First-principles data

BiAuO2 (C2/c)
functional: r²SCAN with the gap of HSE06, with independent particles
imaginary part of the film's refractive index at 633 nm: 0.00
real part of the film's complex refractive index at 633 nm: 2.34

SiS2 (Fdd2)
functional: r²SCAN with the gap of HSE06, with independent particles
imaginary part of the film's refractive index at 633 nm: 0.00
real part of the film's complex refractive index at 633 nm: 2.26

InPO4 (Pnma)
functional: r²SCAN with the gap of HSE06, with independent particles
imaginary part of the film's refractive index at 633 nm: 0.00
real part of the film's complex refractive index at 633 nm: 1.71

rutile TiO2
functional: r²SCAN with the gap of HSE06, with independent particles
imaginary part of the film's refractive index at 633 nm: 0.00
real part of the film's complex refractive index at 633 nm: 2.55

SrTiN2 (P4/nmm)
functional: r²SCAN with the gap of HSE06, with independent particles
imaginary part of the film's refractive index at 633 nm: 0.07
real part of the film's complex refractive index at 633 nm: 3.07

Mg2ZnP2 (P3m1)
functional: r²SCAN with the gap of HSE06, with independent particles
imaginary part of the film's refractive index at 633 nm: 0.00
real part of the film's complex refractive index at 633 nm: 3.32

CdAlSbSe (R3m)
functional: r²SCAN+rVV10 with the gap of HSE06, with independent particles
imaginary part of the film's refractive index at 633 nm: 0.09
real part of the film's complex refractive index at 633 nm: 3.10

Mg4ZnSe5 (Cmc21)
functional: r²SCAN with the gap of HSE06, with independent particles
imaginary part of the film's refractive index at 633 nm: 0.00
real part of the film's complex refractive index at 633 nm: 2.23